| compound | case | method | remark | reaction enthalpy at 298 K [eV] |
|---|---|---|---|---|
| the reaction Ir(EtCp)(cod)(g) + 27/8 HCHO(g) → Ir(s) + 21/8 cyclo[C(CHCH3)CHCHCHCH](g) + 27/8 H2O(g) | cod: 1,5-cyclooctadiene | ωB97M(2) with measured sublimation enthalpies | the same calculation in ωB97M-V missed its lab check | -0.25 |
| the reaction Ru(EtCp)2(g) + 19 H2(g) → Ru(s) + 14 CH4(g) | - | ωB97M(2) with measured sublimation enthalpies | the same calculation in ωB97M-V missed its lab check | -12.08 |
| reaction Mo((CH3)3CN)2(N(CH3)2)2(g) + 6 O2(g) → Mo(s) + 12 CO(g) + 15 H2(g) + 2 N2(g) | - | ωB97M(2) with measured sublimation enthalpies | the same calculation in ωB97M-V missed its lab check | -11.74 |